First-principles data

Compound  Space group  Functional  Result
Sr2Pt2Sb  Immm  r2SCAN+rVV10  stiffness matrix element C11 164 GPa; stiffness matrix element C12 66.7 GPa; stiffness matrix element C13 42.6 GPa; stiffness matrix element C22 158 GPa; stiffness matrix element C23 43.6 GPa; stiffness matrix element C33 124 GPa
ordered SrMg0.75Zn0.25  P4/mmm  r2SCAN meta-GGA  stiffness matrix element C11 33.4 GPa; stiffness matrix element C12 15.1 GPa; stiffness matrix element C13 17.9 GPa; stiffness matrix element C33 29.6 GPa; stiffness matrix element C44 21.5 GPa; stiffness matrix element C66 17.9 GPa
C4H12O3P2  C2/c  r2SCAN+rVV10  stiffness matrix element C11 23.6 GPa; stiffness matrix element C12 6.0 GPa; stiffness matrix element C13 8.3 GPa; stiffness matrix element C22 21.3 GPa; stiffness matrix element C23 9.2 GPa; stiffness matrix element C33 21.3 GPa
LaPdIn2  Cmcm  r2SCAN meta-GGA  stiffness matrix element C11 121 GPa; stiffness matrix element C12 65.0 GPa; stiffness matrix element C13 73.2 GPa; stiffness matrix element C22 95.6 GPa; stiffness matrix element C23 55.2 GPa; stiffness matrix element C33 102 GPa